| Formula | Space group | System | Theory | Remark | Result |
|---|---|---|---|---|---|
| ordered Mg0.75Cd0.25S | Cmmm | - | HSE06 hybrid DFT | - | calculated band-gap energy 2.67 eV |
| alpha-CdSO4 | - | - | r2SCAN meta-GGA | - | shear elastic modulus 29 GPa; elastic modulus 77 GPa |
| eta-Zr4Pd2O | - | (100) slab | r2SCAN+rVV10 | - | E_surf 2.12 J m-2 |
| YMoO3 | Pnma | (010) slab, on: cation | r2SCAN+U | with the H2O split | energy of adsorption of H2O at a metal or metalloid ion site -1.96 eV; H2O adsorption energy minus NH3 adsorption energy on a metal/metalloid cation -0.65 eV |